First-principles data

formula	space group	theory	theoretical electronic band gap [eV]
Ca3PtV12O32	P1	HSE06	1.5
MgRuO4	P2/c, monoclinic	r2SCAN	0.2